Simulation summary

Compound	Space group	Case	experiment	Theory	Result
monoclinic KLaTi$_{2}$S$_{6}$	C2/m	-	-	DFT (r2SCAN)	theoretical density 2.74 g/cc; cohesive energy 4.90 eV per atom
rhombohedral Tl$_{3}$SbS$_{3}$	R3m	-	-	hybrid DFT (HSE06)	computed smallest direct band-gap energy E$_{g}$,dir 1.93 eV
monoclinic Ba$_{2}$Sr$_{3}$Cl$_{9}$	C2	-	-	DFT (r2SCAN)	average volume per atom 32.0 Å^3/atom
VRuAs	Pnma	-	-	DFT (PBE)	formation energy from the elements -0.32 eV per atom
rhombohedral Al$_{7}$O$_{3}$N$_{5}$	R3m	-	-	DFT (r2SCAN)	formation energy from the elements -2.11 eV per atom
hexagonal YThB$_{4}$	P6/mmm	-	-	DFT (r2SCAN)	formation energy from the elements -0.56 eV per atom
tetragonal TiFeH$_{4}$	P4/mmm	-	-	DFT (PBEsol)	maximum magnetic moment on an individual atom 0.97 μ_B; saturation magnetic polarisation J$_{s}$ 0.00 T; absolute spin polarisation at the Fermi level 0.0 %; min(E$_{non}$-FM) − E$_{FM}$ -31 meV per magnetic atom
ScPd2Hg	Fm-3m	-	-	DFT (r2SCAN)	mismatch between the occupied parts of the Pd d band and the copper d band 0.18 eV
Ni3Al3Si4	Im-3m	-	-	DFT (r2SCAN)	computed band gap E$_{g}$ 0.00 eV
monoclinic Cs$_{4}$Cr$_{6}$S$_{7}$	Pm	-	-	r2SCAN+rVV10	theoretical density 3.96 g/cc; E$_{hull}$ (compound itself excluded from the hull) 31 meV atom⁻¹; cohesive energy 3.80 eV per atom
tetragonal Rb$_{2}$B$_{11}$C	P4mm	neutral vacant rubidium site	-	DFT (r2SCAN)	net magnetic moment of the vacancy supercell relative to the pristine supercell 0.00 μ_B
hexagonal SrGdAu$_{2}$Sb$_{2}$	P6$_{3}$/mmc	-	-	r2SCAN+rVV10	theoretical density 9.32 g/cc; E$_{hull}$ (compound itself excluded from the hull) -8 meV atom⁻¹; cohesive energy 4.24 eV per atom; DOS at E$_{F}$ 0.32 per eV per atom
monoclinic KTlS	P2$_{1}$/m	-	-	an optimally tuned hybrid with spin-orbit coupling	computed band gap E$_{g}$ 2.54 eV
Mg2CrPt3	P4/mmm	-	-	DFT (r2SCAN)	average volume per atom 15.2 Å^3/atom
orthorhombic VO$_{2}$	Pca2$_{1}$	-	VO2 (monoclinic): band gap 0.6 eV (semiconducting phase, approximate value)	hybrid DFT (HSE06)	bandgap calculated with the HSE06 hybrid functional 2.06 eV
monoclinic La$_{2}$NiTiO$_{6}$	P2$_{1}$/c	-	-	r2SCAN+U	average volume per atom 12.2 Å^3/atom